monoclinic SnAuPd4 [C2/m, no. 12], [001] axis strained uniaxially by +1.5%
functional: DFT-PBEsol
mean atomic volume: 15.8 Å^3/atom

rhombohedral NiPt [R-3m, no. 166], -1% isotropic strain within the (11-20) plane
functional: DFT-PBEsol
lowest zone-center optical phonon frequency (negative if imaginary): 138.1 cm-1